* VMoRu(110) surface (No. 129), 8.5 Å thick: r2SCAN+SOC work function 4.6 eV